Simulation summary

Calculations on an O atom (bonded to 2 Ga and 1 Zn; 2.67 Å from the defect) at an O vacancy holding one H (charge +1; as H on metal; the missing O was bonded to 2 Ga and 1 Zn; nearest metals Ga at 1.8 Å, Ga at 1.9 Å, Zn at 2.6 Å, Zn at 3.0 Å and Zn at 3.2 Å) in amorphous InGaZnO4 of low density (5.24 g/cm³) with HSE06 on r2SCAN geometries (remark: such values missed their lab check; a learned potential made the glass; the sign means little, as η is near 1) yield an electric quadrupole coupling constant C_Q of the O-17 nucleus of 5.28 MHz.